Within HSE06 on r2SCAN geometries, a Zn atom (bonded to 3 O at 1.85 to 1.95 Å) in amorphous InGaZnO4 of low density (5.53 g/cm³) (defect-free, quenched sample 2) (remark: such values missed their lab check; a learned potential made the glass) is found to have a ⁶⁷Zn quadrupole coupling constant (C_Q) of 47.1 MHz.